crystal & space group & case & theory & remark & result \\
\hline
pretulite (ScPO$_4$) & - & at 300 K & DFT-r2SCAN & - & lattice thermal conductivity (a) 14 W/(m K); lattice thermal conductivity (b) 14 W/(m K); lattice thermal conductivity (c) 22 W/(m K) \\
InCrO3 & R-3 & at 300 K & r2SCAN+U & - & lattice thermal conductivity (a) 15 W/(m K); lattice thermal conductivity (b) 15 W/(m K); lattice thermal conductivity (c) 16 W/(m K) \\
Cu3 K2 S5 U1 & Cmcm & at 300 K & DFT-r2SCAN & metallic, and in good metals electrons carry most of the heat; the lattice part leaves out scattering by electrons, so may be too high & lattice thermal conductivity (a) 2.6 W/(m K); lattice thermal conductivity (b) 0.71 W/(m K); lattice thermal conductivity (c) 1.0 W/(m K) \\
Fe4 Mg1 Ni1 O8 & C2/m & at 600 K & r2SCAN+U & - & lattice thermal conductivity (a) 11 W/(m K); lattice thermal conductivity (b) 11 W/(m K); lattice thermal conductivity (c) 10 W/(m K) \\
Al3 Pt5 & Pbam & at 300 K & DFT-r2SCAN & metallic, and in good metals electrons carry most of the heat; the lattice part leaves out scattering by electrons, so may be too high & lattice thermal conductivity 2.0 W/(m K); isotopically pure lattice thermal conductivity 2.0 W/(m K); lattice thermal conductivity in 100 nm grains 1.6 W/(m K); lattice thermal diffusivity 0.75 mm²/s; isochoric heat capacity 2.66 MJ/(m³ K); heat capacity weighted anharmonic linewidth percent of frequency 3.7 \\
Ba3 N2 O12 Si6 & P-3 & at 600 K & DFT-r2SCAN & - & lattice thermal conductivity (a) 2.3 W/(m K); lattice thermal conductivity (b) 2.3 W/(m K); lattice thermal conductivity (c) 1.2 W/(m K) \\
BaMn2O3 & Immm & at 300 K & r2SCAN+U & - & lattice thermal conductivity (a) 4.2 W/(m K); lattice thermal conductivity (b) 5.6 W/(m K); lattice thermal conductivity (c) 4.7 W/(m K) \\
As1 Cu1 Ge1 S1 & R3m & at 600 K & DFT-r2SCAN & - & lattice thermal conductivity (a) 6.6 W/(m K); lattice thermal conductivity (b) 6.6 W/(m K); lattice thermal conductivity (c) 5.6 W/(m K) \\
MgBeO2 & Pna21 & at 300 K & DFT-r2SCAN & - & lattice thermal conductivity 24 W/(m K); isotopically pure lattice thermal conductivity 24 W/(m K); lattice thermal conductivity in 100 nm grains 14 W/(m K); lattice thermal diffusivity 8.2 mm²/s; isochoric heat capacity 2.88 MJ/(m³ K); heat capacity weighted anharmonic linewidth percent of frequency 0.81 \\
As4 In2 Sr3 & Pnnm & at 600 K & r2SCAN+rVV10 & - & lattice thermal conductivity 1.1 W/(m K); isotopically pure lattice thermal conductivity 1.1 W/(m K); lattice thermal conductivity in 100 nm grains 0.91 W/(m K); lattice thermal diffusivity 0.77 mm²/s; isochoric heat capacity 1.44 MJ/(m³ K); heat capacity weighted anharmonic linewidth percent of frequency 3.4 \\
In1 O8 P2 Y1 & I-4m2 & at 300 K & DFT-r2SCAN & - & lattice thermal conductivity (a) 6.5 W/(m K); lattice thermal conductivity (b) 6.5 W/(m K); lattice thermal conductivity (c) 8.5 W/(m K) \\
F1 Se1 Te1 & P-1 & at 300 K & r2SCAN+rVV10 & metallic, and in good metals electrons carry most of the heat; the lattice part leaves out scattering by electrons, so may be too high & lattice thermal conductivity 2.7 W/(m K); isotopically pure lattice thermal conductivity 2.7 W/(m K); lattice thermal conductivity in 100 nm grains 2.3 W/(m K); lattice thermal diffusivity 1.5 mm²/s; isochoric heat capacity 1.77 MJ/(m³ K); heat capacity weighted anharmonic linewidth percent of frequency 3.7 \\